TiO2 in non-crystalline form, reaction Ti-O + H2S → Ti-SH + H-O of one molecule with one Ti-O bond, scission of a representative 1.96 Å bond, with 6 O around the attacked titanium and 3 Ti around the leaving oxygen, whose other bonds lie 99° and 102° from it | PBE0-D3(BJ) on r2SCAN+rVV10 geometries (remark: a learned potential made the glass; the attacked bond doesn't fully break) | calculated HOMO–LUMO gap of the transition-state cell at Γ 3.82 eV | calculated Γ–Γ gap of the periodic cell in the product configuration 3.84 eV
IrF6 adsorbed on Si-terminated IrSi(011) (axes b < a < c) precovered with 5.1 F per nm², surface cell area 1.57 nm² | r2SCAN+rVV10//rev-vdW-DF2 (remark: the same calculation in rev-vdW-DF2 missed its lab check on clean surfaces; an adsorbed state may be short-lived; it may split as it lands) | shift in adsorption energy vs. the clean surface (positive if weaker) 3.28 eV
Ni3Al in Pm-3m, randomly placed Ni vacancies, 5.8 per 100 lattice sites, or 8% of the Ni sites, begun with parallel moments | PBEsol | typical Al–Al nearest-neighbor distance 3.41 Å | typical distance d(Al–Ni) to the closest Ni atom 2.44 Å | typical Ni–Ni nearest-neighbor distance 2.45 Å
Ni2Al3 in P-3m1, Sn migration by the vacancy mechanism, on Al's site, paired with a vacancy of Al | r²SCAN (remark: this method missed its lab check; an upper bound) | diffusion activation energy at constant vacancy concentration 0.68 eV
amorphous In-Ga oxide (In:Ga = 1:1), O atom (bonded to 2 In and 2 Ga at 1.94 to 2.25 Å), defect-free, quenched sample 8 | LAK on r2SCAN geometries (remark: such values missed their lab check; a learned potential made the glass; the sign means little, as η is near 1) | ¹⁷O quadrupolar coupling constant C_Q -2.42 MHz
non-crystalline In-Zn oxide of metal composition In:Zn = 1:2, Zn atom (neighbours O at 1.98, 2.00 and 2.02 Å; H at 1.62 Å; nearest metal Zn at 2.80 Å; 1.62 Å from the defect) at an O vacancy holding two H (charge 0; as two H on metals; the missing O was bonded to 1 In and 3 Zn; nearest metals Zn at 1.8 Å, In at 1.8 Å, Zn at 2.2 Å, Zn at 2.7 Å and In at 3.2 Å) | HSE06 on r2SCAN geometries (remark: such values missed their lab check; a learned potential made the glass) | ⁶⁷Zn C_Q 29.5 MHz | quadrupolar asymmetry 0.53
Ti(NMe2)4 adsorbed on fluorinated β-Ga2O3(010), with 2.9 terminal F and 8.7 bridging F per nm², not dissociated, surface concentration 0.73E14 cm-2 | r2SCAN+rVV10 (remark: not checked against measurements; the surface is metastable, as it has a lower form) | adsorption energy, defined as E(adsorbate/surface) − E(surface) − E(free adsorbate) -3.68 eV
BaF2(111), top Ba atom (originally bonded to 7 F) carrying 2 H (the surface has 2 F fewer), 1.48 nm² cell | r2SCAN+rVV10 | Bader charge on Ba 1.65 e | total Bader charge on the ligands -1.52 e | outward shift of the Ba atom 0.00 Å | minimum bond length of the Ba atom to the surface 2.61 Å | residual coordination number of the Ba atom to the surface 5
4H-SiC in P63mc, vanadium (V, which isn't a vacancy) on Si's site next to interstitial C, in its lowest form at each charge | DD-r2SCAN (remark: not checked against measurements) | relaxation volume ΔV_rel of the 0 charge state 13.8 Å³ | rate of change of formation energy with (001) in-plane biaxial tensile strain at charge 0 -503 meV/% | dE_f/dε for uniaxial stress ∥ [100] (ε > 0 in tension, q = 0, min. over orientations) -258 meV/% | strain derivative of the defect formation energy for uniaxial stress along [100] (tensile strain positive), charge state 0, maximum over defect orientations -87 meV/%
pristine Ru(0001), surface Ru atom (bonded to 9 Ru, and to C of the adsorbate; level with the adsorbate-free surface's top heavy atom) beside intact adsorbed ZrCp(NMe2)3, adsorbed at a surface density of 0.99 × 10¹⁴ per cm² | r2SCAN on r2SCAN+rVV10 geometries (remark: partly dissociated, with a bond stretched by over 18%) | Bader effective charge of ruthenium in the ground state 0.01 e | Bader charge of Ru with the core hole (hole charge included) -0.27 e
F-terminated Si(100)-(2×1), one F per dimer atom, etch step (*Si)2(*SiF)CF + F(g) → (*Si)2CF2 + *SiF• (F• breaking the C-Si dimer bond, from the C side; C in place of the reacting Si atom), 1.18 nm² surface cell | rev-vdW-DF2//r2SCAN+rVV10 (remark: not checked against measurements) | reaction energy from the separated reactants to the product, at the best site found -2.79 eV
a single Nb adatom at an A step (with a square microfacet) of Os(0001) | transition-state theory on PBEsol with r2SCAN+rVV10's prefactor (remark: the same calculation in r2SCAN+rVV10 missed its lab check on barriers) | rate constant k(25 °C) per path for terrace hops 1300 s⁻¹ | rate constant k(100 °C) per path for terrace hops 97000 s⁻¹ | rate constant k(250 °C) per path for terrace hops 1.3e+07 s⁻¹ | rate constant k(400 °C) per path for terrace hops 2.1e+08 s⁻¹
non-crystalline Ga-Zn oxide of metal composition Ga:Zn = 1:2, O atom (bonded to 1 Ga and 3 Zn at 1.92 to 2.03 Å), quenched structure 5, no defects | LAK on r2SCAN geometries (remark: such values missed their lab check; a learned potential made the glass) | ¹⁷O quadrupolar coupling constant C_Q 1.73 MHz
Pd in Fm-3m, in tension along [111], other stresses relaxed | r²SCAN (remark: a lower, probably false magnetic state was set aside) | strain energy at 1% tensile strain 0.8 meV atom⁻¹ | strain energy at 2.5% tensile strain 4.6 meV atom⁻¹ | strain energy at 5% tensile strain 18.1 meV atom⁻¹ | strain energy at 7.5% tensile strain 39.8 meV atom⁻¹
amorphous In-Ga-Zn-O (In:Ga:Zn = 3:2:1), O atom (bonded to 3 In; 3.80 Å from the defect) at interstitial H (charge -1; as H on metal; nearest metals In at 1.8 Å, Ga at 2.4 Å, Ga at 2.9 Å, In at 2.9 Å and Zn at 3.0 Å) | LAK on r2SCAN geometries (remark: such values missed their lab check; a learned potential made the glass; usually not the lowest form at this charge) | ¹⁷O quadrupolar coupling constant C_Q 5.31 MHz
monoclinic ZrO2, Cl replacing O complexed with Ga replacing Zr (ClO–GaZr), charge -1, spin 1/2, on the O site with 3 Zr at a mean 2.09 Å, about C1 symmetry, nucleus: Zr with 7 O at 2.07 to 2.27 Å, 3.18 Å from the atom with the most spin | HSE06 (remark: hardly checked against measurements for such a metal; this charge is never the stable one; much of the isotropic part may be the PAW potential's error; the isotropic part is numerically unsure by about 3 MHz; the orbital term is left out, and may be large; the isotropic part lacks core polarization) | ⁹¹Zr hyperfine interaction tensor eigenvalue closest to zero 17.2 MHz | intermediate-magnitude principal value of the ⁹¹Zr hyperfine tensor 34.8 MHz | zirconium-91 principal hyperfine coupling (largest in magnitude) 41.0 MHz
CH2C(O)CC(CH)O adsorbed on Ir(211) precovered with 3.7 O per nm², 1.09 nm² cell | rev-vdW-DF2 | shortest interfacial C–Ir bond, adsorbate C to surface Ir 2.01 Å | shortest interfacial O–Ir bond, adsorbate O to surface Ir 2.12 Å | longest C-C bond length in the adsorbate 1.49 Å | length of the longest C-O bond within the adsorbed species 1.29 Å
GaN, F replacing N complexed with Sc replacing Ga (FN–ScGa), total magnetic moment 0 μB for q = +2 and 1 μB for q = +1 | r²SCAN (remark: one charge is never the lowest (negative U); this method missed its lab check) | (+/2+) charge transition level above the VBM 2.12 eV | (+/2+) charge transition level below the CBM 0.24 eV
HfZrO4 in Pc, oxygen divacancy (VO–VO), on the O site with 2 Hf + 1 Zr neighbours at a mean 2.11 Å and the O site with 2 Hf + 2 Zr neighbours at a mean 2.19 Å, net spin 1 μB at charge +3 and 0 μB at charge +2, metastable configuration at charge +3 | r²SCAN (remark: one charge is never the lowest (negative U); the pair isn't bound at some charges; the host also self-traps holes; such barriers missed their lab check, and real ones can be far lower) | height of the crossing point above the initial-state minimum in the configuration coordinate diagram, hole capture at q = +2 1.01 eV | Marcus barrier height for hole trapping at the defect with charge +2 0.99 eV
GaP, Zr replacing Ga (ZrGa), charge -1, spin 1, about Td symmetry, nucleus: Zr with 4 P at 2.51 to 2.52 Å, part of the defect and with the most spin | HSE06 (remark: hardly checked against measurements for such a metal; the orbital term is left out, and may be large; the isotropic part lacks core polarization) | ⁹¹Zr dipolar hyperfine term T (A∥ = a_iso + 2T) 0.00 MHz
displacement of one H2O from [Co(NO3)(H2O)5]²⁺(aq) by NO3⁻(aq) to form [Co(NO3)2(H2O)4]⁺(aq), ligand, in any protonation state: nitrate | LC-ωPBE-D3(BJ)/SMD//B3LYP-D4 with no outer waters (remark: the same calculation in ωB97M-V/SMD missed its lab check; the method's mean absolute error on like measurements is 10.4 log units) | common logarithm of the equilibrium binding constant at 25 °C 3.0
the aqueous oxidation of the Si-Si bond of SiH2-Si on an edge of a ten-atom cage cut from silicon and capped with H, as on a (100) face (a cluster model of silicon) by peracetic acid with HF, 3 further explicit waters, etchant at 1 mol/L, its parts already together, multistep oxidation | ωB97M-V/C-PCM//B3LYP-D4 (remark: this method missed its lab check; the change with temperature is unreliable) | log₁₀(k_TST/s⁻¹) per bond (80 °C, [preassociated etchant] = 1 M) -8.4
non-crystalline In-Ga oxide of metal composition In:Ga = 2:1, O atom (bonded to 3 In and 1 Ga; 2.84 Å from the defect) at an O vacancy holding one H (charge -1; as H on metal; the missing O was bonded to 2 In and 1 Ga; nearest metals Ga at 1.9 Å, In at 2.1 Å, In at 2.3 Å, In at 3.2 Å and Ga at 3.3 Å) | r²SCAN (remark: not checked against measurements; a learned potential made the glass; metals trap two of the electrons, and in HSE06 such forms are almost never as stable as charge +1; without the cell's charged background, about 0.2 eV higher per unit of positive charge; with the core hole its sign may differ) | initial-state ΔBE(O 1s) vs. the O mean in the defect-free film -0.04 eV | ΔEB(O 1s, initial state) with respect to the same site in the defect-free cell -0.16 eV
interstitial H near the interface of SiO2 on relaxed Si0.25Ge0.75(001), 8.7 Å into Si0.25Ge0.75 from interface 1, bonded to 1 Ge + 1 Si at charge +1 and to 1 Si at charge -1 | r²SCAN (remark: one site in one model; its depth differs with its charge; the same calculation in HSE06 missed its lab check) | +1/-1 trap level above the Si0.25Ge0.75 valence band edge 0.24 eV